First-principles data

Crystal, Space group, Method, ΔHf [eV atom⁻¹]
YInGa4N6, #8, PET-MAD-S 1.6+D3(BJ) (machine-learned potential), -0.8